First-principles data

RPA@r2SCAN predicts that Ti6NO in R-3 has a formation energy of -1.22 eV/atom.

DD-r2SCANH gives calcium metavanadate in C2/m (-1.5% uniaxial strain along [010]) a computed band gap of 5.47 eV.